Crystal & Space group & Case & Functional & Remark & Result \\
\hline
initially bare Si(100), with buckled dimers (p(2×2)), then modified (added HBr: 5.1 per nm²) & - & recoil ejection of H from the surface, kick along the outward normal to the H atom, which has 1 H-Si bond to the surface and lies 1.07 Å below the highest atom, 1.18 nm² cell at 0 K & r²SCAN & - & hydrogen–silicon bond length to the surface before the kick 1.48 angstrom; Bader charge on the kicked H atom before the kick -0.60 e \\
LiNbO3-type lithium metatantalate & - & Ag_Ta defect, under the most favourable growth conditions for the dopant, Δμ_Ag = 0 eV and Δμ_Ta = -8.51 eV relative to the elemental phases & r²SCAN with HSE06 band edges & not checked against measurements & energy of formation for net charge +4 with the electron chemical potential at the VBM 1.42 eV; energy of formation for net charge +3 with the electron chemical potential at the VBM 2.33 eV; energy of formation for net charge +2 with the electron chemical potential at the VBM 3.27 eV; energy of formation for net charge +1 with the electron chemical potential at the VBM 4.83 eV; energy of formation for net charge 0 with the electron chemical potential at the VBM 5.05 eV; energy of formation for net charge -1 with the electron chemical potential at the VBM 6.93 eV \\
Ga2O3 in the amorphous phase & - & O atom (bonded to 3 Ga; 2.48 Å from the defect) at an O vacancy (charge +2; the missing O was bonded to 3 Ga; nearest metals Ga at 2.1 Å, Ga at 2.1 Å, Ga at 2.2 Å, Ga at 3.1 Å and Ga at 3.1 Å) & r²SCAN & such values missed their lab check; a learned potential made the glass & electric quadrupole coupling constant C_Q of the O-17 nucleus 5.83 MHz; electric-field-gradient (EFG) asymmetry η 0.82 \\
amorphous In-Ga-Zn oxide (In:Ga:Zn = 1:2:1) & - & O atom (bonded to 1 In, 1 Ga and 1 Zn; 3.43 Å from the defect) at an O vacancy holding one H (charge -1; as H on metal; the missing O was bonded to 2 In and 1 Ga; nearest metals Zn at 1.6 Å, Ga at 1.7 Å, In at 2.3 Å, In at 2.5 Å and In at 3.7 Å) & HSE06 on r²SCAN geometries & such values missed their lab check; a learned potential made the glass; metals trap two of the electrons, and in HSE06 such forms are almost never as stable as charge +1 & electric quadrupole coupling constant C_Q of the O-17 nucleus 5.02 MHz \\
a free-standing (-111) film of 6 cation layers cut from monoclinic (P21/c) Hf0.5Zr0.5O2 & - & Hf and Zr in alternate planes, with 2 H2O taken up on each face, doped with 1 Ge for Hf per 44 Å² cell, dopants in the middle layers & PBEsol on r²SCAN+rVV10 geometries & not checked against measurements; sensitive to the arrangement of H; its sign can depend on which middle layer the dopants took & ΔE_vac(doped) − ΔE_vac(undoped), both taken as the originally higher-E_vac face minus the originally lower one 0.02 eV \\
diamond C(111):H surface (one H per top-layer C) & - & band of the rock of CH3 bonded to N (the 2nd highest in wavenumber of 4 such; 3 modes per cell) at the reacting site after the step C-H* + Hf(NMe2)4 → C-Hf(NMe2)3* + HNMe2, A_cell = 0.9 nm² & PBEsol & the product may have lower forms & intensity-weighted ⟨ν̃_harm⟩ 1099 cm⁻¹ \\
cubic ordered Mg0.25Zn0.75Se & P-43m & As_Zn defect, atomically ordered alloy, each species in equilibrium with its pure elemental phase & HSE06 & not checked against measurements & defect formation enthalpy with the Fermi energy at midgap 3.03 eV; energetically most favorable charge state, Fermi level halfway between VBM and CBM 1 e; energy of formation for net charge +2 with the electron chemical potential at the VBM 1.46 eV; energy of formation for net charge +1 with the electron chemical potential at the VBM 1.71 eV; energy of formation for net charge 0 with the electron chemical potential at the VBM 3.49 eV; energy of formation for net charge -1 with the electron chemical potential at the VBM 5.80 eV \\
As2Se3 glass & - & reaction As-As + HF → As-F + H-As of one molecule with one As-As bond, typical single bond, r = 2.46 Å, attacked As (2 Se, 1 As), leaving As (2 Se, 1 As, at 88° and 105° to the bond) & r²SCAN+rVV10 & barely checked against measurements; a learned potential made the glass; probably about 0.2 eV too low, to judge by coupled cluster on molecules; the highest of 2 saddles & reaction barrier measured from the free molecule and the empty glass 1.51 eV; ETS − E(lowest state of the molecule beside the bond) 1.96 eV \\